When Zr₆OsBi₂ [P6̄, no. 174] is calculated with r2SCAN, the magnetic moment is 0.00 Bohr magnetons per atom. When Sr(PF₆)F [P2₁/m, no. 11] is calculated with r2SCAN, the magnetic moment is 0.00 Bohr magnetons per atom. When Cs₂CaSnO₄ [Cmc2₁, no. 36] is calculated with r2SCAN, the magnetic moment is 0.00 Bohr magnetons per atom. We ran r2SCAN+rVV10 on PtHgBi₂ [P4/mmm, no. 123] and found that its magnetic moment is 0.00 Bohr magnetons per atom. When CsNb₂HO₅ [P4₁, no. 76] is calculated with r2SCAN, the magnetic moment is 0.00 Bohr magnetons per atom. When ZnAlSbSe [Pmm2, no. 25] is calculated with HSE06, the magnetic moment is 0.00 Bohr magnetons per atom. When Cs₄BaSb₂ [R3m, no. 160] is calculated with r2SCAN, the magnetic moment is 0.00 Bohr magnetons per atom. When CsBeInF4 [Pnma] is calculated with r2SCAN+rVV10, the magnetic moment is 0.00 Bohr magnetons per atom. We ran vdW-DF-cx on RaHgTeS [Cmc2₁, no. 36] and found that its magnetic moment is 0.00 Bohr magnetons per atom. We ran r2SCAN on BeSi2CN2 [Cm] and found that its magnetic moment is 0.00 Bohr magnetons per atom. We ran r2SCAN+rVV10 on KAcPo₂ [P4/mmm, no. 123] and found that its magnetic moment is 0.00 Bohr magnetons per atom. We ran r2SCAN+rVV10 on CsInH₄ [I4₁/amd, no. 141] and found that its magnetic moment is 0.00 Bohr magnetons per atom.